Computed values

formula & symmetry & method & calculated band gap [eV] \\
\hline
Tl$_2$Be$_3$S$_4$ & Ibam & HSE06 & 1.82 \\
CsSbSe$_2$ & P2$_1$/c & HSE06 & 1.92 \\